DFT results

According to DFT-PBEsol, polar o-HfO₂ with 3.12% of the cations replaced by Pb and 1.56% of the O sites left vacant as compensation (stress-free, one quasi-random Hf31PbO63 cell, uniform polarization reversal through the tetragonal structure) (remark: the same calculation in r2SCAN+rVV10 missed its lab check; the tetragonal structure is no minimum here, so the path may pass by others; real films switch at far lower fields) has a theoretical intrinsic coercivity from the steepest slope of the polarization-reversal path, forward of 16.1 MV/cm and an intrinsic coercive field for backward switching, from the steepest slope of the energy path of 10.8 MV/cm.

At the optB88-vdW//rev-vdW-DF2 level, Ti(CH3CH(CH3)O)4 adsorbed on N/Ti-terminated TiN(100) (remark: the same calculation in rev-vdW-DF2 missed its lab check on binding energies) shows an adsorption free energy in the harmonic approximation at 200 °C and 10 Pa of -2.50 eV, an adsorption free energy in the harmonic approximation at 300 °C and 10 Pa of -2.11 eV and an adsorption free energy in the harmonic approximation at 400 °C and 10 Pa of -1.72 eV.